Formula, Case, Theory, Remark, Initial-state Y 3d binding-energy shift from the perfect crystal (mean over 6 atoms 3.4 Å from the defect's centre) [eV], Initial-state Y 3d binding-energy shift from the perfect crystal (mean over 3 atoms 4.0 Å from the defect's centre) [eV]
cubic yttria, "Zn_Y, charge state -1, at the Y site with 6 O neighbors at 2.28 Å", r²SCAN, "such values missed their lab check, which had only other elements", -0.35, -0.27